Simulation summary

| compound | system | method | remark | work function Φ [eV] |
|---|---|---|---|---|
| zirconium pentatelluride (ZrTe5) | 2D slab, biaxially strained in plane by +1.6% | WC | - | 4.52 |
| SnSeTe | sheet | WC | - | 4.97 |
| BiTaTe2Se2 | 2D slab | DFT-LDA | doubtful | 5.43 |
| ordered TiTe1.5S0.5 | 2D slab | WC | - | 5.08 |